{"formula": "NaCrTe2", "sg": "R-3m", "xc": "r²SCAN", "remark": "doubtful: the cell is unstable against strain in DFT", "elastic constant C11 [GPa]": 57.50, "elastic constant C12 [GPa]": 15.42, "elastic constant C13 [GPa]": 14.64, "elastic constant C33 [GPa]": 100.9, "elastic constant C44 [GPa]": -11.33}
{"formula": "Sr2Lu2O5", "sg": "P4/mmm", "xc": "MACE-MPA-0 (machine-learned potential)", "remark": "doubtful: the cell is unstable against strain in DFT", "elastic constant C11 [GPa]": 137.8, "elastic constant C12 [GPa]": 169.1, "elastic constant C13 [GPa]": 56.51, "elastic constant C33 [GPa]": 126.5, "elastic constant C44 [GPa]": 28.64}
{"formula": "MnAg2Sn", "sg": "Fm-3m", "case": "on the lattice of MnPd2Sn", "xc": "PET-OMat-S (machine-learned potential)", "elastic constant C11 [GPa]": 129.4, "elastic constant C12 [GPa]": 150.4, "elastic constant C44 [GPa]": 64.07}
{"formula": "TiHfN2O", "sg": "No. 107", "xc": "SevenNet-0+D3(BJ) (machine-learned potential)", "elastic constant C11 [GPa]": 144.9, "elastic constant C12 [GPa]": 146.8, "elastic constant C13 [GPa]": 111.9, "elastic constant C33 [GPa]": 210.4, "elastic constant C44 [GPa]": 7.76}
{"formula": "Al4Nb", "sg": "No. 87", "xc": "GGA-PBEsol", "remark": "doubtful: the cell is unstable against strain in DFT", "elastic constant C11 [GPa]": 118.6, "elastic constant C12 [GPa]": 139.2, "elastic constant C13 [GPa]": 80.59, "elastic constant C33 [GPa]": 180.1, "elastic constant C44 [GPa]": 60.76}
{"formula": "LaNbO4", "sg": "I41/amd", "case": "on the lattice of LuNbO4", "xc": "r²SCAN", "elastic constant C11 [GPa]": 358.6, "elastic constant C12 [GPa]": 143.1, "elastic constant C13 [GPa]": 164.8, "elastic constant C33 [GPa]": 404.1, "elastic constant C44 [GPa]": -30.43}
{"formula": "V7NbC8", "sg": "No. 156", "xc": "PET-OMat-S (machine-learned potential)", "elastic constant C11 [GPa]": 227.0, "elastic constant C12 [GPa]": 398.6, "elastic constant C13 [GPa]": 76.30, "elastic constant C33 [GPa]": 258.9, "elastic constant C44 [GPa]": 84.20}
{"formula": "CaBeTe2", "sg": "No. 122", "xc": "MACE-MPA-0 (machine-learned potential)", "elastic constant C11 [GPa]": 92.21, "elastic constant C12 [GPa]": 37.08, "elastic constant C13 [GPa]": 29.23, "elastic constant C33 [GPa]": 26.66, "elastic constant C44 [GPa]": 15.15}
{"formula": "CuIrBa2O6", "sg": "No. 225", "xc": "PET-OMat-S (machine-learned potential)", "elastic constant C11 [GPa]": 102.0, "elastic constant C12 [GPa]": 113.5, "elastic constant C44 [GPa]": 66.99}
{"formula": "ω-Mo", "xc": "r²SCAN", "remark": "doubtful: the cell is unstable against strain in DFT", "elastic constant C11 [GPa]": 309.5, "elastic constant C12 [GPa]": 275.3, "elastic constant C13 [GPa]": 130.7, "elastic constant C33 [GPa]": 571.1, "elastic constant C44 [GPa]": -50.46}
{"formula": "BaCsAs", "sg": "No. 189", "xc": "SevenNet-0 (machine-learned potential)", "remark": "doubtful: the cell is unstable against strain in DFT", "elastic constant C11 [GPa]": 3.14, "elastic constant C12 [GPa]": 32.69, "elastic constant C13 [GPa]": 11.76, "elastic constant C33 [GPa]": 15.39, "elastic constant C44 [GPa]": 4.64}
{"formula": "Ti2CrGa2", "sg": "P4/mbm", "xc": "PET-OMat-S (machine-learned potential)", "elastic constant C11 [GPa]": 141.6, "elastic constant C12 [GPa]": 141.6, "elastic constant C13 [GPa]": 88.54, "elastic constant C33 [GPa]": 181.9, "elastic constant C44 [GPa]": 110.1}
{"formula": "Pt2PdSb2", "sg": "No. 166", "xc": "SevenNet-0 (machine-learned potential)", "elastic constant C11 [GPa]": 131.3, "elastic constant C12 [GPa]": 135.0, "elastic constant C13 [GPa]": 114.4, "elastic constant C33 [GPa]": 195.8, "elastic constant C44 [GPa]": 33.33}
{"formula": "Au5Ta", "sg": "No. 123", "xc": "EAM (force field)", "remark": "doubtful: it relaxed to a cell whose proportions differ from the given one's by over 8%", "elastic constant C11 [GPa]": 232.3, "elastic constant C12 [GPa]": 99.73, "elastic constant C13 [GPa]": 141.2, "elastic constant C33 [GPa]": 170.9, "elastic constant C44 [GPa]": 34.99}
{"formula": "LiIBr2", "sg": "No. 166", "xc": "PET-OMat-S (machine-learned potential)", "elastic constant C11 [GPa]": 17.05, "elastic constant C12 [GPa]": 7.56, "elastic constant C13 [GPa]": 10.04, "elastic constant C33 [GPa]": 79.44, "elastic constant C44 [GPa]": 1.11}
{"formula": "Mg2NbZr3C2", "sg": "No. 156", "xc": "MACE-MPA-0 (machine-learned potential)", "elastic constant C11 [GPa]": 111.2, "elastic constant C12 [GPa]": 120.9, "elastic constant C13 [GPa]": 33.80, "elastic constant C33 [GPa]": 101.2, "elastic constant C44 [GPa]": 21.65}